Calculated properties

Within LAK, TaVPd₂ [P4mm, #99] (remark: doubtful: it includes the strain energy of another functional's geometry) is found to have a formation energy referenced to the P4/nmm phases of TaPd and VPd of -8.605 meV per atom.